Formula & Space group & Case & Method & Calculated bandgap [eV] \\
\hline
Sc2S2Te & Immm & +1.5% biaxial strain in the (100) plane & GGA-PBEsol & 0.45 \\
Cu$_{3}$AsTe$_{2}$Se$_{2}$ & C2, monoclinic & +2% [001] uniaxial strain & TASK & 0.00 \\
AuAlSnS$_{4}$ & I-4, tetragonal & lattice parameters set to AgAlSnS$_{4}$ values & HSE & 1.93 \\
CuGeF6 & P-1 & -0.5% biaxial strain in the (001) plane & r2SCAN+rVV10 & 1.09 \\
Mg$_{5}$S$_{3}$SeTe & Imm2, orthorhombic & [100], [010] shear strain component = +2.25% & CAM-B3LYP & 5.29 \\
Mg2SiTe4 & I-42m & - & HSE & 2.36 \\
MnFePtNi$_{3}$ & P4mm, tetragonal & - & GGA-PBEsol & 0.00 \\
SrHgIn$_{2}$Ge & I4mm, tetragonal & - & mBEEF & 0.00 \\
CdHg2ZnTe4 & P-4m2 & +2% biaxial strain in the (110) plane & GAM & 0.00 \\
TiNb$_{2}$N$_{3}$ & P6$_{3}$/mmc, hexagonal & - & HISS & 0.00 \\
CsZn4P2As & P4/mmm & - & HSE & 0.87 \\
YAu$_{2}$Si$_{2}$ & I4/mmm, tetragonal & - & HISS & 0.00 \\